Simulation summary

compound & symmetry & system & method & remark & result \\
\hline
N diffusion along the Σ7(321)[$\bar{1}$11] STGB in fcc Rh & - & - & RPBE & the same calculation in r2SCAN missed its lab check & segregation energy, E$_{seg}$, with respect to the most stable bulk site in Rh (negative for attraction) -0.85 eV \\
aqueous cleavage of the Hf-O bond of Hf(OH)3-OTi(OH)3 (a cluster model of doped or mixed HfO2) by HF & - & 3 further explicit waters, etchant at 1 mol/L, a path on which the metal first binds the new group & PBE0-D3(BJ)/SMD//B3LYP-D4 & this method missed its lab check; the change with temperature is unreliable; the metal has fewer neighbors than in many solids, so may react far more easily than its film; the metal may hold too few waters; ωB97M-V's barriers on metals are below measured ones; forms with a further bridge, which can be much lower, were left out & log10 of the reaction rate per bond in 1/s from the Eyring equation at 80 °C with 1 M etchant 3.3 \\
Cl-for-N substitution in a monoclinic ZrO$_2$(010) stack with TiN(001) electrodes on both sides and 5.5 extra O per nm² & - & in the electrode's outer plane at interface 1, at a site bonded to 5 Ti, 9.2×10¹³ per cm² & DFT-PBEsol & one site in one model & q$_B$(Cl), the net Bader charge -0.72 e \\
fluorine-covered α-cristobalite SiO$_2$(101) at 4.9 F atoms/nm² & - & etch step (*O)2SiF2 + ClF3(g) → (*O)SiF3 + *OClF2 (ClF3 breaking the Si-O back bond; once the site has reacted with 1 HF), 1.63 nm² cell & HSE06-D3(BJ)//r2SCAN+rVV10 with a CCSD(T) cluster correction & not checked against measurements & ΔE$_{ads}$ prior to reaction (< 0 when bound) -0.28 eV \\
amorphous InGaZnO$_4$ with a surface OH density of 6.9 nm⁻² & - & surface O atom (bonded to H and Ga, and to Al of the adsorbate; donating an H bond to O; 0.2 Å below the adsorbate-free surface's top heavy atom) beside intact adsorbed AlEt3, coverage 0.86 per nm² & r2SCAN ΔSCF on r2SCAN+rVV10 geometries & its lab check passed, but had no case like this; one small patch, and a learned potential made the glass; the surface is metastable, as it has a lower form; at best metastable, as a reacted form is lower & O 1s binding energy (referenced to the vacuum level of the adsorbate-free surface, calibrated to one measured line) 537.04 eV; E$_B$(O 1s) − E$_B$(substrate O 1s) 2.49 eV; initial-state contribution to the O 1s core-level shift relative to the substrate peak 1.13 eV; final-state component of the O 1s CLS (referenced to the substrate line) 1.36 eV \\
W_Ga with an additional F near the a-SiO$_2$/a-InGaZnO$_4$ interface, model 2 & - & 2.5 Å into the amorphous InGaZnO4 from interface 1 & DFT-r2SCAN & one site in one model; includes a wider rearrangement of the stack; not checked against measurements & fluorine binding energy (positive when bound, relative to the free atom) for a charge-conserving reaction at q = +2 5.21 eV; energy required to remove the F atom to a free atom, with the Fermi level at the VBM of amorphous InGaZnO$_4$ 3.01 eV; binding energy of F relative to a free F atom (positive if bound), Fermi level at midgap of amorphous InGaZnO$_4$ 3.77 eV; energy released on binding a free F atom, with the Fermi level at the conduction-band minimum of amorphous InGaZnO$_4$ 4.52 eV \\
HNEt2 adsorbed on bare Mo(110) & - & coverage 0.89 per nm², intact & r2SCAN+rVV10 & - & total Bader charge summed over the adsorbate atoms, net of nuclear charge -0.01 e; ΔWF on adsorption -1.12 eV \\
amorphous HfO2 with 6.7 OH per nm² & - & reaction [C6H6N]* + MoCl5 → Cl* + [C6H6N]MoCl4 at a full inhibitor layer of aniline (bound by aniline + OH* → C6H6N* + H2O; 4.2 per nm²), 1.19 nm² cell & HSE06-D3(BJ)//r2SCAN+rVV10 & not checked against measurements; one patch of a glass that a learned potential made; the separated products may be too high & reaction energy between isolated reactants and isolated products -1.04 eV \\
the gas-phase dissociation AlCl(OEt) → AlCl + OEt & - & - & r2SCAN-D4//ωB97X-D3(BJ) & not checked against measurements; a structure keeps a stray imaginary mode & ΔE$_{diss}$(0 K) 2.91 eV \\
Si3N4 & - & recoiling N atom, β-Si3N4 structure, on a threefold axis, bonded to 3 Si, 182-atom cell at 0 K, kicked along [-0.81 1 -0.19 -0.42], 18° from pointing at a bonded neighbour, on a line that passes 0.6 Å from the Si atom 1.6 Å ahead, one trajectory after a recoil of 32.6 eV & r2SCAN molecular dynamics & - & recoil atom kinetic energy after 2.66 fs 23.09 eV; recoil atom kinetic energy after 3.75 fs 13.26 eV; recoil atom kinetic energy after 5.68 fs 7.50 eV; recoil atom kinetic energy after 8.24 fs 10.68 eV; recoil atom kinetic energy after 11.95 fs 6.49 eV; recoil atom kinetic energy after 17.44 fs 3.77 eV \\
Pt2Mo-type VNi$_2$ & - & r2SCAN structure, axes a < b < c & DFT-HSE06 & - & ballistic conductance per unit area across the (111) plane 1.35 ×10¹⁵ S/m² \\
gaseous [Zn(SMe)2]2 & - & - & PBE0-D3(BJ) & - & shortest centre–ligand Zn–S bond length 2.164 Å; maximum centre–ligand Zn–S bond distance 2.338 Å; intrinsic atomic orbital charge on the central Zn 1.24 e; QTAIM charge on the central Zn 0.89 e; interatomic distance between the two central atoms 2.920 Å \\
Cu & No. 225 & tin impurity atom on the (111) facet, unreconstructed, with the A step (close-packed, with a square microfacet), on the vicinal (557) surface with terraces 12.4 Å wide, one Sn per 7.6 Å of step, with Sn in place of a top-layer Cu atom in the terrace's middle & DFT-PBEsol & converged only to about 0.04 eV & work-function shift Δφ with respect to the clean surface -0.05 eV \\
SiH$_3$I(a) → SiH$_2$I(a) + H(a) on the Si-terminated (10$\bar{1}$2) face of TaSi$_2$ & - & - & RPBE//rev-vdW-DF2 & it probably has a faster way to split; the saddle is mainly another motion than the bond's breaking; the top lies below the separated reactants or products & TS energy vs. gas-phase reactant 0.26 eV \\
TaN & No. 187 & freestanding 1.01-nm-thick (0001)-oriented thin film, 7 atomic layers, both faces Ta-terminated, 300 K, current along [1-100] & PBEsol on rescaled r2SCAN geometries & not checked against measurements; functionals differ widely on its moments & ballistic Landauer conductance per unit width at μ − E$_F$ = -0.2 eV 10.4 G₀/nm; ballistic Landauer conductance per unit width at μ − E$_F$ = -0.1 eV 9.89 G₀/nm; ballistic Landauer conductance per unit width at μ − E$_F$ = +0.1 eV 7.28 G₀/nm; ballistic Landauer conductance per unit width at μ − E$_F$ = +0.2 eV 5.81 G₀/nm \\
reaction 2 RuCp2(g) + 6 SiH3Cl(g) → Ru2Si3(s) + 3 SiCl2(g) + 10 C2H2(g) + 9 H2(g) & - & - & rev-vdW-DF2 & this method missed its lab check, putting depositions too far uphill & ΔE$_{rxn}$ (electronic) 21.44 eV; ΔG$_{rxn}$ (200 °C, each gas at 1 bar) 10.16 eV; ΔG$_{rxn}$ (300 °C, each gas at 1 bar) 8.07 eV; ΔG$_{rxn}$ (400 °C, each gas at 1 bar) 5.97 eV \\
Si & Fd-3m & in shear on (111) along [11-2], other stresses relaxed & DFT-r2SCAN & - & length of the most stretched Si–Si bond at 17.5% shear strain 2.379 Å; length of the most stretched Si–Si bond at 21% shear strain 2.386 Å; length of the most stretched Si–Si bond at 24.5% shear strain 2.394 Å; length of the most stretched Si–Si bond at 28% shear strain 2.402 Å; length of the most stretched Si–Si bond at 31.5% shear strain 2.409 Å; length of the most stretched Si–Si bond at 35% shear strain 2.416 Å \\
an isolated pair of neutral Ti and Au atoms & - & lowest electronic state found, relative to the separate atoms & scalar-relativistic r2SCAN & not checked against measurements; r2SCAN's free Ti atom has a configuration that isn't the lowest in CCSD(T) & pair potential V(r) at r = 1.6 Å 8.662 eV; pair potential V(r) at r = 1.8 Å 1.770 eV; pair potential V(r) at r = 2 Å -1.311 eV; pair potential V(r) at r = 2.2 Å -2.571 eV \\
anatase TiO2 with 1 La for Ti and 1 F for O in 16 formula units & - & lowest arrangement found, stress-free, space group Pm, the ideal anatase cell's axes a ≤ b & PBEsol on r2SCAN+rVV10 geometries & this method missed its lab check & optical dielectric constant ε$_{opt}$ (E ∥ a) 6.42; ion-clamped dielectric constant along b 6.20; ε$_∞$ along c 5.85 \\
Al$_2$O$_3$(0001) (α phase, clean surface) & - & W atom (bonded to 6 C) of intact adsorbed W(CO)6, coverage 0.73 per nm² & PBEsol ΔSCF on r2SCAN+rVV10 geometries & its lab check passed, but had no case like this; its calibration, in a metal, may not carry over; less sure, as electrons probably drifted into a level that the hole pulls down; less sure for a transition metal in a compound & W 4f7/2 binding energy (referenced to the vacuum level of the adsorbate-free surface, calibrated to one measured line) 38.86 eV \\
one iridium atom replacing silicon in the outermost plane of the silicon-terminated (111) face of TiSi$_2$ in the C54 structure & - & axes a < b < c & RPBE on rescaled rev-vdW-DF2 geometries & the same calculation in rev-vdW-DF2 missed its lab check on pure metals; the clean surface is partly reconstructed & formation energy of substitutional Ir on the Si site (referenced to the elemental solids) 0.54 eV; energy change on moving the impurity to this site from an equivalent site 4.4 Å below the surface 0.10 eV \\
AlN (wurtzite), B content 2.08% of cation sites & - & stress-free, one quasi-random Al47BN48 cell & r2SCAN+rVV10 & - & √(C$_{33}$^D/ρ) 11.24 km s⁻¹ \\
wurtzite GaN & No. 186 & Ni interstitial defect, charge +2, spin 1, about C3v symmetry, nucleus: Ga with 4 N at 1.91 to 2.01 Å and 1 Ni at 2.63 Å, 2.63 Å from the atom with the most spin, mean of 3 alike & PBEsol on HSE06 geometries & the isotropic part lacks core polarization & Fermi contact term for ⁶⁹Ga -6.99 MHz; b(⁶⁹Ga) (axial hf term, A∥ = a + 2b) 0.74 MHz \\
hydroxylated m-ZrO$_2$($\bar{1}$11) with 4.5 × 10¹⁴ bridging OH/cm² & - & MoCl5 adsorbed on a full inhibitor layer of aniline (bound by aniline + OH* → C6H6N* + H2O; 2.3 per nm²), less one molecule per cell,, 1.33 nm² cell & transition-state theory on r2SCAN+rVV10 & not checked against measurements; with estimated vibrations & molecular desorption activation energy from the local Arrhenius slope at 400 °C 2.57 eV; log10(ν$_{des}$ / s⁻¹) for desorption of the intact molecule at 400 °C 17.8; log10 of the first-order rate constant for molecular desorption in s⁻¹ at 250 °C -7.0; log10 of the first-order rate constant for molecular desorption in s⁻¹ at 400 °C -1.5; log10 of the first-order rate constant for molecular desorption in s⁻¹ at 550 °C 2.0 \\
wurtzite AlN & No. 186 & Na at the Al position, charge -2, no free-carrier scattering, 1e20 defects/cm³ & r2SCAN + T-matrix and Boltzmann transport & this method missed its lab check on dopants that give free carriers; the defect's scattering is probably a little low & lattice thermal conductivity perpendicular to the c axis at 300 K 182 W m⁻¹ K⁻¹; lattice contribution to the thermal conductivity in the c direction at 300 K 167 W m⁻¹ K⁻¹ \\
clean tungsten (110) surface & - & reaction MoO2Cl2 → MoO2Cl* + Cl* at a full inhibitor layer of butanethiol (bound by BuSH → C4H9* + S* + ½ H2; 2.7 per nm²), 1.48 nm² cell, gas at 10 Pa & transition-state theory on r2SCAN+rVV10 & not checked against measurements; from a constrained structure, not a true saddle; the adsorbed precursor is ionized, so this holds only at about one per cell; the inhibitors move aside, over an unknown barrier; the top may be a constrained point on the way into the layer; with estimated vibrations & log10 A (s⁻¹), reaction from the adsorbed state, 400 °C 12.0; log k (base 10, k in s⁻¹) for the surface reaction from the adsorbed state at 400 °C 6.0 \\
Si dangling bond (backed by two O and one Ge) near the interface of SiO2 on Ge(001) & - & 1.1 Å into the amorphous SiO2 from interface 2, total charge 0, reaction: Si• + HF → Si-F + H & LC-ωPBE + transition-state theory with a kT/h prefactor & one path at one site in one model; the released atom ends up bonded, not free; not checked against measurements & order of magnitude, log10(k/s⁻¹), of the forward rate with zero-point vibrational energy correction at 125 °C 8.5; order of magnitude, log10(k/s⁻¹), of the forward rate with zero-point vibrational energy correction at 400 °C 10.5 \\
h-BN & - & H interstitial defect, at the measured lattice, charge -1, atom: N with 3 B at 1.42 to 1.54 Å, 2.2 Å from the defect & r2SCAN ΔSCF & such values missed their lab check & ΔBE(N 1s) vs. defect-free bulk -1.97 eV; initial-state term of ΔE$_B$(N 1s) (defective minus perfect crystal) -1.88 eV; final-state term of the N 1s CLS (referenced to the defect-free bulk) -0.09 eV \\
the reaction CH3C(CH2)(O)C(CH)CH2* → CH3C(CH)(O)C(CH)CH2* + H* on Ru(10-11) & - & - & RPBE//rev-vdW-DF2 & - & activation energy from the adsorbed reactant 0.68 eV \\
intermediate in the gas-phase ligand-exchange reaction CoCl$_2$ + BH$_3$ → CoHCl + BH$_2$Cl & - & quartet, with both the old and the new bonds & PW6B95-D3(BJ)//ωB97X-D3(BJ) & not checked against measurements & enthalpy relative to the separated reactants at 298 K -120.1 kJ/mol \\
CH$_2$CHCHC(a) → CHCHCHC(a) + H(a) on IrAl(110)-Al/Ir & - & - & RPBE//rev-vdW-DF2 & not checked against measurements & reaction energy E$_{rxn}$, non-interacting separate adsorbates -0.07 eV \\
oxygen vacancy in amorphous In–Ga–Zn–O (In:Ga:Zn = 5:1:6) & - & mean over samples & HISS & a learned potential made the glass; not checked against measurements; some of its traps are shallow in r2SCAN, and may ionise in a larger cell & thermodynamic (+2/0) level measured downwards from the conduction band minimum, with the site optimized separately for each charge state -0.12 eV \\